Formula; Space group; System; Method; Remark; Result
WNb4C5; #166; -; DFT-PBEsol; -; density of states within about 0.2 eV of the Fermi energy 0.433 states/eV per atom
ordered W0.5Mo0.5Te2; #164; +1% equibiaxial strain in (0001); rev-vdW-DF2; -; strain along the (0001) plane normal -0.527 %
rock-salt LiCl; -; -; PW91; doubtful; mh* (harmonic average over directions) 1.142 m₀
W2MoS4Se2; -; sheet; MS2; doubtful; E_vac − E_CBM 4.18 eV
ordered Sc0.5In0.5N; #187; -; DFT-PBEsol; -; "D_calc 5.599 g cm⁻³; average nearest-neighbor distance ⟨dNN⟩ 2.148 Å; unit-cell edge length a 3.721 Å; unit-cell edge length c 4.644 Å; average nearest-neighbor distance at the 5-coordinate In site 2.218 Å"
alpha-quartz SiO2; P3221; +2% uniaxial strain along [11-20]; PET-MAD-S 1.6 (machine-learned potential); -; "strain energy 1.263 meV atom⁻¹; uniaxial stress σ (positive in tension) 1.617 GPa"
GeHf2O6; #21; -; DFT-r2SCAN; -; formation enthalpy -2.93 eV atom⁻¹
EuSb2Nb2O9; #36; -; PBE+U; -; magnetic moment per atom 0.50 μB/atom
WSnLi2O6; #146; -; LAK; -; calculated bandgap 3.29 eV
Co3VGeSi3; #146; -; DFT-PBEsol; -; calculated bandgap 0.00 eV
3R-TaS2; -; external pressure of 0.5 GPa; rev-vdW-DF2; -; lowest zone-center optical phonon frequency (negative if imaginary) 227.7 cm⁻¹
WTi2VO8; C222; +2.4% uniaxial strain along [010]; DFT-PBEsol; -; V/N 11.5 Å3/atom
Co6TiGe6; #191; -; MACE-MPA-0 (machine-learned potential); -; V/N 13.1 Å3/atom
ordered InTe0.5S0.5; #11; -; WC; doubtful: it includes the strain energy of another functional's geometry; energy difference ΔE with respect to the Fmmm ordered configuration -13.54 meV atom⁻¹
ordered SnGe0.5Si1.5N4; #6; +2.4% axial strain in the [001] direction; HSE06@PBE; -; calculated minimum direct band gap 3.215 eV
VWS3Te; #156; with the lattice vectors of WMoS3Te; PBE+D3(BJ); -; magnetic moment per atom 0.13 μB/atom